Calculated properties

Formula; Space group; Case; Theory; Remark; IP [eV]
ZnGeN2; R3m; (11-20) surface, 9.7 Å film; DFT-LDA; -; 5.63
Al2AsBi(11-20) slab; #160; t_film = 8.5 Å; DFT (PBEsol); -; 4.74
Hg2MgS2Se(100) slab; #119; t_film = 8.4 Å; revPBE+D3(BJ); -; 5.63
Cd2AsCl; P3m1; (11-20) surface, 4.4 Å film; DFT (PBEsol); -; 5.58
HfRe2S3Se3; -; freestanding sheet; hybrid DFT (HSE06); doubtful; 5.61
reidite (ZrSiO4); -; (001) facet, t_film = 8.0 Å; DFT-LDA; -; 7.73
NaInTe2(101) slab; #140; t_film = 5.4 Å; DFT (PBEsol); -; 4.30
In2PAs; R3m; (11-20) surface, 4.3 Å film; DFT (r2SCAN); -; 5.49